{"compound": "Bi1 K2 O6 Ru1", "space_group": "Fm3̄m, cubic", "system": "at the lattice parameters of K₂NbRuO₆", "method": "r2SCAN meta-GGA", "compression modulus [GPa]": 195}
{"compound": "C₄H₁₀Cl₂N₁₀Zn", "space_group": "C2/c, monoclinic", "system": "(001) in-plane biaxial strain of +3.6%, no out-of-plane cell relaxation", "method": "rVV10", "computed band gap E_g [eV]": 4.13}